First-principles data

| compound | space group | case | theory | remark | result |
|---|---|---|---|---|---|
| VRuCoSi₃ | R3m, #160 | - | rMS-RPBEl | - | DOS within ~0.4 eV of EF 0.571 states/eV per atom |
| VMn2Zn | P4/mmm | (110) surface, 6.2 Å film | GGA-PBEsol | doubtful | surface energy σ 2.47 J/m^2 |
| ZnHfN₂ | I-42d, #122 | - | HSE | - | calculated energy gap 3.26 eV |
| Y₃AuAl₃Si₂ | P31m, #157 | - | AM05 | - | DOS within ~0.4 eV of EF 0.455 states/eV per atom |
| γ-WO₃ | - | Cd-for-W substitution (site 2 of 2), on 1 of 8 sublattice sites | GGA-PBEsol | - | net μ_spin per cell 2 μ_B; max. atomic spin moment ms 0.930 μ_B |
| NaCrSe2 | P-3m1 | Ni substituting for Cr, 1 in 9 | r2SCAN+rVV10 | - | net μ_spin per cell 25 μ_B; max. atomic spin moment ms 3.060 μ_B |
| Y₂ScN₃(11-20) slab | P-3m1, #164 | 5.0 Å slab | HSE | - | avg. NN distance rNN 2.206 Å; film thickness measured between the outermost atomic centers 3.306 Å; shortest nearest-neighbor distance 2.085 Å |
| La₃Zn₂Sn₂ | Immm, #71 | - | r²SCAN | - | unit cell dimension a 4.474 Å; length of lattice vector b 4.632 Å; unit-cell edge length c 19.38 Å; theoretical density 6.490 g cm⁻³; avg. NN distance rNN 2.889 Å; shortest nearest-neighbor distance 2.385 Å |
| shandite-type Ni₃In₂Se₂ | - | Te-for-Se substitution, on 1 of 8 sublattice sites | HSE | - | energy of substitution 0.80 eV |
| YScAsSe | R3m | - | HSE | - | DOS within ~0.4 eV of EF 0.411 states/eV per atom |
| InSbTe3 | Pnma | sheet, 4 layers | r2SCAN+D3(BJ) | - | hole eff. mass (directional harmonic avg.) 0.415 m_0 |
| Ag₈Al₃(100) slab | C2/m, #12 | 8.8 Å slab | HSE | - | calculated energy gap 0.00 eV |
| wurtzite ZnSe | P6₃mc, #186 | Re-for-Zn substitution, on 1 of 24 sublattice sites | GGA-PBEsol | doubtful: the moment doesn't fit the electron count, so bands are partly filled on this k-mesh | net μ_spin per cell 0.750 μ_B; max. atomic spin moment ms 0.332 μ_B |
| Co3Zn2Ge2 | - | (0001) film, about 13 Å thick (on the ordered crystal's own axes), with Cd for the outermost Zn | LDA | - | DOS within ~0.2 eV of EF 0.671 states/eV per atom |
| RuNiCuAl2 | I4mm | (100) surface, 4.4 Å film | LDA (VWN) | doubtful: it includes the strain energy of another functional's geometry | surface energy σ 2.75 J/m^2 |
| NbNi2 | P63/mmc | (10-10) surface, 8.2 Å film | r²SCAN | - | DOS within ~0.2 eV of EF 1.285 states/eV per atom |
| Ti₈Si₂C₃N | Cm, #8 | - | LDA | - | formation energy -1.06 eV atom⁻¹ |
| ZnIn₂TiO₆ | R3, #146 | neutral vacant In site (site 2 of 2), 40-atom supercell, referenced to the pure elements | GGA-PBEsol | - | defect formation energy 7.66 eV |
| Ni₂Cu₄Al₉ | P-3m1, #164 | Fe-for-Ni substitution, on 1 of 6 sublattice sites | r²SCAN | - | unit cell dimension a 4.085 Å; unit-cell edge length c 14.72 Å; average of the 11 shortest interatomic distances from the doping site 2.526 Å; lattice volume change on a per-atom basis 0.066 % |
| TiMn2O6 | P-31m | (10-10) surface, 4.1 Å film | PBEsol+SOC | not the ground state | net spin moment 0.67 μ_B/atom |
| In₅GaP₆ | C2, #5 | - | HISS | - | calculated direct band gap 1.915 eV; hole eff. mass (directional harmonic avg.) 0.207 m_0 |
| TaNbCu₂Al₂ | Amm2, #38 | neutral Al on the Cu site (site 2 of 3), supercell size: 36 atoms | HSEsol | - | DOS within ~0.4 eV of EF 0.379 states/eV per atom |
| MnBiVO₅ | P1, #1 | Ti-for-vanadium substitution, on 1 of 4 sublattice sites | GGA-PBEsol | - | net μ_spin per cell 1 μ_B; max. atomic spin moment ms 3.985 μ_B |
| BaBiSe₃ | P-1, #2 | neutral vacant Se site (4-fold site), 30-atom supercell, referenced to the pure elements | HSE | doubtful: it includes the strain energy of another functional's geometry | defect formation energy 0.59 eV |
| ZrTi₃Si₄O₁₆ | C2, #5 | - | LAK | doubtful: it includes the strain energy of another functional's geometry | formation energy referenced to the I41/a phases of ZrSiO₄ and TiSiO₄ 13.34 meV per atom |
| BaCuSi₂P₃ | P2₁/m, #11 | Al-for-Si substitution, on 1 of 8 sublattice sites | HSE | - | calculated largest spacing between adjacent energy levels near the Fermi level 0.783 eV; calculated HOMO-LUMO gap 0.000 eV |
| Pd13Tl9 | P-3m1 | neutral Pd vacancy (site 4 of 4), 44-atom cell, Tl-rich | GGA-PBEsol | - | defect formation energy 0.09 eV |
| V8Ga2C3N3 | P-3m1 | B substituting for C (site 1 of 2), 16.7% B | AM05 | - | DOS within ~0.4 eV of EF 0.613 states/eV per atom |
| Ta₂Ru₅As | Pbam, #55 | - | r²SCAN | - | DOS within ~0.4 eV of EF 0.454 states/eV per atom |
| In₃Ga₂AlN₆ | P2, #3 | - | BEEF-vdW | - | calculated largest spacing between adjacent energy levels near the Fermi level 0.838 eV; calculated HOMO-LUMO gap 0.838 eV |
| SrMgH₄ | Cmc2₁, #36 | - | GGA-PBEsol | - | average volume per atom 12.0 Å^3/atom |
| Co₂Si | Pnma, #62 | - | PBEsol+DMFT | - | maximum dynamically screened moment of a d shell in the paramagnetic state 0.266 μ_B; maximum short-time (τ = 0) d-shell moment 1.397 μ_B |